Simulation summary

MACE-MPA-0 (machine-learned potential) gives PdMn (space group P4/mmm) (remark: not the ground state; doubtful: it relaxed to a cell whose proportions differ from the given one's by over 8%) an E_form of -0.2 eV atom⁻¹.

WC gives LiBeP (space group P4/nmm) an E_form of -0.6 eV atom⁻¹.

DFT (PBEsol) gives BaSrTiZrO₆ (space group F-43m) an E_form of -3.3 eV atom⁻¹.

PBE+D3(BJ) gives W2S3Se (space group P21/m) an E_form of -0.9 eV atom⁻¹.

PET-OMat-S (machine-learned potential) gives In₂AlN₂As (space group Pm) an E_form of -0.1 eV atom⁻¹.

RPBE predicts that Mg₂SnSiO₆ (space group R3) (remark: doubtful: it includes the strain energy of another functional's geometry) has an E_form of -2.1 eV atom⁻¹.

DFT (PBEsol) gives Mg2HgSeTe2 (space group I-4m2) an E_form of -0.7 eV atom⁻¹.

rev-vdW-DF2 gives PbO (space group Cmce) an E_form of -1.2 eV atom⁻¹. As measured, PbO (litharge, tetragonal, B10 type, P4/nmm) has a formation enthalpy of -219.2 kJ/mol (298 K).